First-principles data

Crystal	Symmetry	Theory	DMC correction to the cohesive energy [eV per atom]
CaK$_2$O$_6$P$_2$	C2/m	diffusion Monte Carlo on cohesion (with LDA's fixed nodes, against r²SCAN)	-0.03
orthorhombic S$_2$Si	Ibam	diffusion Monte Carlo on cohesion (with LDA's fixed nodes, against r²SCAN+rVV10)	-0.08
Cl$_3$RbSr	R$\bar{3}$	diffusion Monte Carlo on cohesion (with LDA's fixed nodes, against r²SCAN+rVV10)	-0.04
Ba$_3$O$_7$Zr$_2$	I4/mmm	diffusion Monte Carlo on cohesion (with LDA's fixed nodes, against r²SCAN)	0.00
NaP$_2$S$_6$Sb	P2$_1$	diffusion Monte Carlo on cohesion (with LDA's fixed nodes, against r²SCAN)	-0.01
Al$_2$BaO$_4$	P6$_3$22	diffusion Monte Carlo on cohesion (with LDA's fixed nodes, against r²SCAN+rVV10)	-0.14
BaS$_3$	P$\bar{4}$2$_1$m	diffusion Monte Carlo on cohesion (with LDA's fixed nodes, against r²SCAN+rVV10)	-0.20
β-Be$_3$N$_2$	-	diffusion Monte Carlo on cohesion (with LDA's fixed nodes, against r²SCAN)	-0.22
Ba2OI2	Ibam	diffusion Monte Carlo on cohesion (with LDA's fixed nodes, against r²SCAN)	-0.01
rhombohedral Al4C3	R-3m	diffusion Monte Carlo on cohesion (with LDA's fixed nodes, against r²SCAN)	0.00
AsCl$_4$Cs	Pbcm	diffusion Monte Carlo on cohesion (with LDA's fixed nodes, against r²SCAN)	0.03
Mg$_2$N$_3$P	Cmc2$_1$	diffusion Monte Carlo on cohesion (with LDA's fixed nodes, against r²SCAN)	-0.02
Ca$_2$Li$_4$MgN$_6$Si$_2$	C2/m	diffusion Monte Carlo on cohesion (with LDA's fixed nodes, against r²SCAN)	-0.04
Al2CS	R-3m	diffusion Monte Carlo on cohesion (with LDA's fixed nodes, against r²SCAN)	-0.02
cubic Rb$_2$Te	-	diffusion Monte Carlo on cohesion (with LDA's fixed nodes, against r²SCAN+rVV10)	-0.03
NaO$_6$SbSr$_3$	R$\bar{3}$c	diffusion Monte Carlo on cohesion (with LDA's fixed nodes, against r²SCAN)	0.01
Cs$_2$Te$_2$	Pbam	diffusion Monte Carlo on cohesion (with LDA's fixed nodes, against r²SCAN)	0.20
LiPN2	I-42d	diffusion Monte Carlo on cohesion (with LDA's fixed nodes, against r²SCAN)	0.00
Al5C3N	P63/mmc	diffusion Monte Carlo on cohesion (with LDA's fixed nodes, against r²SCAN)	-0.02
Ba6ZrS8	Fm-3m	diffusion Monte Carlo on cohesion (with LDA's fixed nodes, against r²SCAN)	-0.05
Ca2PF	R-3m	diffusion Monte Carlo on cohesion (with LDA's fixed nodes, against r²SCAN)	-0.17
Ba$_3$N$_4$O$_9$Si$_6$	P3	diffusion Monte Carlo on cohesion (with LDA's fixed nodes, against r²SCAN)	0.02
C$_3$Ca$_2$	C2/m	diffusion Monte Carlo on cohesion (with LDA's fixed nodes, against r²SCAN+rVV10)	-0.30
alpha-Al$_4$C$_4$Si	-	diffusion Monte Carlo on cohesion (with LDA's fixed nodes, against r²SCAN)	-0.05